DFT results

According to rVV10, HgP2 (P6_3/mmc, no. 194) has a formation energy of 0.02 eV/atom.